Simulation summary

When C₂H₄* dissociation into CH₂CH* + H* on ScSi(010) (Sc/Si termination, c < a < b setting) is calculated with rev-vdW-DF2 (remark: not checked against measurements), the reaction energy at infinite separation of the adsorbed species is 0.11 eV.

When the elementary step MoO₂(CH₃)Br* + H* → MoO₂Br* + CH₄* on Mo(110) is calculated with RPBE//rev-vdW-DF2 (remark: this method puts whole depositions too far uphill), the reaction energy at infinite separation of the adsorbed species is 0.01 eV.

We ran optB88-vdW//rev-vdW-DF2 on the reaction CH3C(CH3)NH2* → CH3C(CH3)NH* + H* on Rh(111) (remark: not checked against measurements) and found that its reaction energy at infinite separation of the adsorbed species is 0.02 eV.

When SiCl₂(ads) → SiCl(ads) + Cl(ads) on Si-terminated C54-phase TiSi₂(111) is calculated with rev-vdW-DF2 (remark: not checked against measurements), the reaction energy at infinite separation of the adsorbed species is 0.12 eV.

When the elementary step CH₃C(C)C(CH₃)CHO* + O* → CH₃C(C)C(CH₃)CO* + OH* on Ru(10-15) is calculated with rev-vdW-DF2 (remark: not checked against measurements), the reaction energy at infinite separation of the adsorbed species is -0.05 eV.

We ran RPBE//r2SCAN+rVV10 on the reaction OH* + BuPO3H2 → O2P(OH)Bu* + H2O (BuPO3H2 = butylphosphonic acid) on disordered RuO2 layer on Ru(0001), with 3.8 OH per nm² (a model of ruthenium's native oxide) (1.57 nm² cell) (remark: not checked against measurements; its electronic state is in doubt; one patch of a glass that a learned potential made; the path is probably at a poor site) and found that its ΔE_r for forming the adsorbed products from the non-interacting reactants is 0.22 eV, its reaction energy between isolated reactants and isolated products is 0.65 eV and its desorption energy of the gaseous by-product is 0.43 eV.

We ran r2SCAN+rVV10 on the reaction MoF6 → MoF5* + F* (with one of the surface's O pulled off it and onto the Mo in the product's settled form) on amorphous Ta2O5 with 4.7 OH per nm² (1.27 nm² cell) (remark: not checked against measurements; one patch of a glass that a learned potential made; the slab has a lower form) and found that its annealed-surface reaction energy, separated reactants to adsorbed products is -1.80 eV.

When the reaction Sc (adatom) + Al (top layer) → Sc (top layer) + Al (adatom) (an adatom's exchange into the top layer) on clean AlN(10-10) (1.23 nm² cell) is calculated with HSE06-D3(BJ)//r2SCAN+rVV10 (remark: not checked against measurements), the net energy change on reaction, ΔE is -0.40 eV and the reaction energy to the product, at the best site found is -0.56 eV.